TiNbAl (P6₃/mmc, no. 194)
functional: MS2
V/N: 16.6 Å³ per atom

Sn₂Ge₂S₃Se (Cm, no. 8)
functional: PET-OMat-S (machine-learned potential)
V/N: 24.3 Å³ per atom

Co₃Sn₂Ge₂ (Immm, no. 71)
functional: r2SCAN+rVV10
V/N: 15.1 Å³ per atom

Mg₃Ca (Pm3̄m, no. 221)
functional: PET-OMat-S (machine-learned potential)
V/N: 26.9 Å³ per atom